DFT results

a single Rh adatom at a close-packed step of Ir(100) by r2SCAN+rVV10 → distance to the nearest Ir atom at the step's foot 2.55 Å, adatom Bader charge at the step's foot 0.10 e, magnitude of the Hirshfeld-partitioned spin moment at the step foot 0.00 Bohr magnetons